Calculated properties

Calculations on Co1 Pt2 Rh3 (C2/m, No. 12) with r2SCAN yield a ρλ figure of merit along the worst transport axis of 22.5 ×10⁻¹⁶ Ω m².
Calculations on P1 Te1 Y2 (R3m, No. 160) with r2SCAN+rVV10 yield a ρλ figure of merit along the worst transport axis of 96.3 ×10⁻¹⁶ Ω m².
With r2SCAN, we obtain for Ga1 Pt1 Sr1 (P6_3/mmc, No. 194) a ρλ figure of merit along the worst transport axis of 20.3 ×10⁻¹⁶ Ω m².
With r2SCAN, we obtain for Fe1 Mn1 Nb6 (I4/mmm, No. 139) a ρλ figure of merit along the worst transport axis of 17.4 ×10⁻¹⁶ Ω m².
With r2SCAN, we obtain for ordered Mg0.5Zn0.5Ga (P4/mmm, No. 123) a ρλ figure of merit along the worst transport axis of 7.89 ×10⁻¹⁶ Ω m².
Calculations on Bi1 Ga6 In12 (P-1, No. 2) with r2SCAN yield a ρλ figure of merit along the worst transport axis of 21.9 ×10⁻¹⁶ Ω m².
With r2SCAN, we obtain for Sc4SiTe3 (I4/mmm) a ρλ figure of merit along the worst transport axis of 43.1 ×10⁻¹⁶ Ω m².
With r2SCAN, we obtain for Al2 Ba3 Si3 (Cmcm, No. 63) a ρλ figure of merit along the worst transport axis of 172 ×10⁻¹⁶ Ω m².
Calculations on Co1 Ir1 La1 Sn2 (P4/nmm, No. 129) with r2SCAN yield a ρλ figure of merit along the worst transport axis of 66.8 ×10⁻¹⁶ Ω m².
With r2SCAN, we obtain for SrCu7Zn5 (Imm2) a ρλ figure of merit along the worst transport axis of 13.7 ×10⁻¹⁶ Ω m².
With r2SCAN, we obtain for β-NbPd3 a ρλ figure of merit along the worst transport axis of 66.2 ×10⁻¹⁶ Ω m².
With r2SCAN, we obtain for Cu2GeTe2S (Imm2) a ρλ figure of merit along the worst transport axis of 93.5 ×10⁻¹⁶ Ω m².
With r2SCAN, we obtain for Co2 Fe8 Ni1 (C2/m, No. 12) a ρλ figure of merit along the worst transport axis of 11.3 ×10⁻¹⁶ Ω m² and a current spin polarisation P of 75 %.
With r2SCAN, we obtain for Ag1 Al2 Au6 (Amm2, No. 38) a ρλ figure of merit along the worst transport axis of 17.1 ×10⁻¹⁶ Ω m².
With r2SCAN, we obtain for B4 Mn1 Ti1 (P6/mmm, No. 191) a ρλ figure of merit along the worst transport axis of 45.6 ×10⁻¹⁶ Ω m².
Calculations on Fe2 Ni6 Rh1 (C2/m, No. 12) with r2SCAN yield a ρλ figure of merit along the worst transport axis of 12.7 ×10⁻¹⁶ Ω m² and a current spin polarisation P of 74 %.
With r2SCAN, we obtain for Au6 Ga1 Hf2 (C2/m, No. 12) a ρλ figure of merit along the worst transport axis of 32.9 ×10⁻¹⁶ Ω m².
Calculations on Al2 Mn1 Ni2 Pt2 Ti1 (P-4m2, No. 115) with r2SCAN yield a ρλ figure of merit along the worst transport axis of 24.5 ×10⁻¹⁶ Ω m² and a current spin polarisation P of -3 %.
Calculations on Ag2In2Ga (C2/m) with r2SCAN yield a ρλ figure of merit along the worst transport axis of 12.3 ×10⁻¹⁶ Ω m².
Calculations on CePdPb (P-62m) with r2SCAN yield a ρλ figure of merit along the worst transport axis of 56.9 ×10⁻¹⁶ Ω m² and a current spin polarisation P of -5 %.
With r2SCAN, we obtain for Ag3 Al1 Sr1 (Cmcm, No. 63) a ρλ figure of merit along the worst transport axis of 29.5 ×10⁻¹⁶ Ω m².
With r2SCAN, we obtain for Ni6PtSb (P-6m2) a ρλ figure of merit along the worst transport axis of 11.5 ×10⁻¹⁶ Ω m² and a current spin polarisation P of 41 %.
With r2SCAN+rVV10, we obtain for Bi2 In1 La6 Te3 (C2/m, No. 12) a ρλ figure of merit along the worst transport axis of 48.6 ×10⁻¹⁶ Ω m².
With r2SCAN, we obtain for Zr5Pt3 (P63/mcm) a ρλ figure of merit along the worst transport axis of 30.2 ×10⁻¹⁶ Ω m².